Computed values

| formula | system | method | remark | adsorption energy of the intact molecule, negative when bound [eV] |
|---|---|---|---|---|
| amorphous SiO₂ with 4.1 OH/nm² | tricarbonyl(trimethylenemethane)ruthenium adsorbed, 1.45 nm² surface unit cell | ωB97M-V//r2SCAN+rVV10 | not checked against measurements; one patch of a glass that a learned potential made; the reference surface relaxed to a lower form; the slab has a lower form | -0.89 |